{"compound": "scandium vanadium germanide (ScVGe)", "space_group": "P4/nmm, #129", "method": "r2SCAN", "remark": "the magnetic order is undecided", "abs((N_↑ − N_↓)/(N_↑ + N_↓)) at E_F [%]": 36}
{"compound": "intermetallic NiPd₃", "space_group": "P4/nmm, #129", "method": "r2SCAN", "abs((N_↑ − N_↓)/(N_↑ + N_↓)) at E_F [%]": 64, "lowest energy among non-FM spin configurations, referenced to FM [meV per magnetic atom]": 24}